Simulation summary

## Zr9Mo3PdRh5 (space group P-31m), short dopant–dopant distance
PET-OMat-S (machine-learned potential) results
pair binding energy (negative = bound): 0.001 eV

## Nb4B7C (space group P-6m2)
PET-OMAD-S (machine-learned potential) results
heat of formation: -0.55 eV/atom

## CaCu2O3 (space group Pmmn), hydrogen substituting for oxygen (4-fold site), 16.7% H doping
LDA results
density of electronic states g(E) within roughly 0.4 eV on either side of the Fermi level: 0.234 states/eV per atom

## CoAs2O6(10-11) surface (space group P-31m), 9.1-Å-thick slab
SevenNet-l3i5 (machine-learned potential) results
remark: not the ground state
surface energy σ: 0.69 J/m²